ωB97M-V//r2SCAN+rVV10 gives the reaction O-H* + Ru(tmm)(CO)3 → O-Ru(CO)3(tmm·H)* (Ru(tmm)(CO)3 = tricarbonyl(trimethylenemethane)ruthenium) at a full inhibitor layer of 1,3-diisopropylimidazol-2-ylidene (bound by IiPr + H* → C9H17N2*; 0.7 per nm²) on amorphous SiO2 with 4.1 OH/nm² (surface cell area 1.45 nm²) (remark: not checked against measurements; one patch of a glass that a learned potential made; the slab has a lower form) a ΔETS (vs. separated reactants) of 0.53 eV, a barrier height measured from the adsorbed state of 1.25 eV, an inhibitor-induced shift in transition-state energy (inhibited minus uninhibited surface, each at its best site) of 0.40 eV and an energy change of reaction from isolated reactants to adsorbed products of -0.91 eV.
rev-vdW-DF2//r2SCAN+rVV10 predicts that the reaction HfCp2Me2 → C12H15Hf* + H* (by C-H scission; HfCp2Me2 = bis(cyclopentadienyl)dimethylhafnium) at a full inhibitor layer of 3-hexyne (bound by hexyne → C6H9* + ½ H2; 3.2 per nm²) on clean Ru(0001) (surface cell area 1.57 nm²) (remark: not checked against measurements; the inhibitors move aside, over an unknown barrier) has a ΔETS (vs. separated reactants) of 2.34 eV, a barrier height measured from the adsorbed state of 2.92 eV, an inhibitor-induced shift in transition-state energy (inhibited minus uninhibited surface, each at its best site) of 3.37 eV and an energy change of reaction from isolated reactants to adsorbed products of 1.44 eV.